Compound & Case & Functional & Remark & Standard Gibbs energy change (ΔG°, 25 °C) [kJ mol⁻¹] \\
\hline
aqueous conversion of [Ti(C2H3O2)(H2O)5]²⁺ (pentagonal bipyramidal, doublet, ligand bound by 2 carboxyl O) to [Ti(C2H3O2)(H2O)6]²⁺ (square antiprismatic, doublet, ligand bound by 2 carboxyl O) & balanced by liquid water; ligand, in any protonation state: acetate & ωB97M-V/SMD//B3LYP-D4 with no outer waters & not checked against measurements & 23.7 \\
aqueous conversion of [Bi(H2PO4)2(H2O)4]⁺ (distorted pentagonal pyramidal, singlet, ligand bound by 2 phosphoryl O, protonated at phosphoryl O ×4) to [Bi(H2PO4)2(H2O)5]⁺ (pentagonal bipyramidal, singlet, ligand bound by 2 phosphoryl O, protonated at phosphoryl O ×4) & balanced by liquid water; ligand, in any protonation state: phosphate & LC-ωPBE-D3(BJ)/SMD//B3LYP-D4 with no outer waters & not checked against measurements & 16.4 \\